DFT results

optB88-vdW//rev-vdW-DF2 gives the surface reaction CH₃OH* → CH₃* + OH* on the (211) facet of Ir precovered with 1.6 acac nm⁻² (1.82 nm² cell, acac: acetylacetonate) (remark: the same calculation in rev-vdW-DF2 missed its lab check on clean surfaces' barriers; the layer has a lower arrangement that the search missed; the barrier may be too high, as the path starts above the reactants' lowest state; the search may have missed a lower arrangement of the layer; the clean surface's cell may differ in width) an energy of the transition state less that on the clean surface, both relative to the gas of 0.17 eV.
RPBE//rev-vdW-DF2 gives the reaction chd* → cyclo[CH2CHCHCHCHCH]* + H* on Ru(0001) precovered with 2.9 CH2CHCH2 per nm² (1.02 nm² cell, chd: 1,3-cyclohexadiene) an energy of the transition state less that on the clean surface, both relative to the gas of 1.63 eV.
rev-vdW-DF2 predicts that bond cleavage in SiH₂Cl₂* yielding SiHCl₂* and H* on the Co/Si-terminated (100) facet of CoSi decorated with Si adatoms at 13.7 nm⁻² (surface cell area 1.17 nm²) (remark: this method missed its lab check on clean surfaces' barriers; it binds differently on the clean surface) has an energy of the transition state less that on the clean surface, both relative to the gas of 1.40 eV.
r2SCAN+rVV10//rev-vdW-DF2 predicts that the reaction MoO2(acac)2* → MoO2(CH3C(O)CHC(CH2)O)(acac)* + H* on Mo(321) precovered with 5.4 Si per nm² (1.67 nm² cell, acac: acetylacetonate) (remark: the same calculation in rev-vdW-DF2 missed its lab check on clean surfaces' barriers; the clean surface was searched harder than the layer; it binds differently on the clean surface) has an energy of the transition state less that on the clean surface, both relative to the gas of 3.50 eV.
optB88-vdW//rev-vdW-DF2 gives the transfer of one hydrogen atom from CH₃CH₂I* to the surface, leaving CH₂CH₂I*, on Rh(111) initially covered with 1.9 EtCp groups/nm² (surface cell area 1.57 nm²) (remark: the same calculation in rev-vdW-DF2 missed its lab check on clean surfaces' barriers; the barrier may be too high, as the path starts above the reactants' lowest state; only an estimate, as no saddle converged; a reactant or product has no intact minimum; the clean surface's cell may differ in width; further bonds break past the saddle) an energy of the transition state less that on the clean surface, both relative to the gas of 1.05 eV.
rev-vdW-DF2 gives the reaction Si2Cl6* → 2 SiCl3* on Ni/Si-terminated NiSi(111) precovered with 1.9 acac per nm² (1.54 nm² cell, acac: acetylacetonate) (remark: this method missed its lab check on clean surfaces' barriers; DFT didn't follow the whole path; the clean surface's cell may differ in width; the clean surface's value is doubtful; further bonds break past the saddle; it binds differently on the clean surface) an energy of the transition state less that on the clean surface, both relative to the gas of 0.36 eV.